Within r2SCAN meta-GGA, Si_Ga near the Al2O3/GaN(0001) interface (at a depth of 6.1 Å in GaN, measured from interface 1 between its Ga face (0001) and Al2O3) (remark: one site in one model; shallow levels aren't counted) is found to have a stable charge across the gap of GaN of 1 e.